Simulation summary

[DFT-PBE] ZrSn2GeO8 in I-4: calculated E_g (direct) = 1.955 eV
[SevenNet-l3i5 (machine-learned potential)] AgCuGa₂Se₄ in I4̄, No. 82, -2% biaxial strain in the (001) plane: mean atomic volume = 23.9 Å³/atom
[DFT-PBE] Bi3V3N8 in Pm, -2.4% uniaxial strain along [100], other dimensions held: average nearest-neighbor distance = 1.938 Å, shortest center-to-vertex distance in the Bi coordination polyhedron = 2.209 Å, longest center-to-vertex distance in the Bi coordination polyhedron = 2.322 Å
[PET-OMat-S (machine-learned potential)] ordered Mg₀.₅Cd₀.₅S₀.₂₅Se₀.₂₅Te₀.₅ in Pmm2, No. 25: B_0 = 40 GPa
[PBE+D3(BJ)] In2Ga2Se3Te in P3m1, -2.4% biaxial strain in the (0001) plane, other dimensions held: elastic strain energy = 10.44 meV per atom, direction-averaged in-plane stress σ_ip (positive for tension) = -2.458 GPa
[DFT-PBE] Na₂PdO₆ in R3̄, No. 148: mean atomic volume = 12.0 Å³/atom
[DFT (LDA)] Au3Sn in P-6m2: enthalpy of formation = 0.09 eV atom⁻¹
[DFT-r2SCAN] Na5Cl4Br in I4/mmm: mean atomic volume = 23.0 Å³/atom
[DFT-PBEsol] BaPdO₂ in P4/mmm, No. 123 (remark: doubtful): DOS within ~0.2 eV of E_F = 0.522 states/eV per atom
[PBE+D3(BJ)] SnSSe in P2/m, No. 10, +3% uniaxial strain along [001] (remark: doubtful: the pseudopotential, basis or grid may have caused an error): minimum optical phonon frequency ω_min at the Γ point (imaginary modes negative) = 65.77 1/cm
[DFT-PBE] CaBrCl (calcium bromide chloride) in P2/m, No. 10, +2.4% biaxial strain in the (001) plane, other dimensions held: calculated E_g (direct) = 4.799 eV
[DFT-PBEsol] ordered Sn₀.₅Ge₀.₅Se₀.₅Te₀.₅ in P4mm, No. 99: mean atomic volume = 27.0 Å³/atom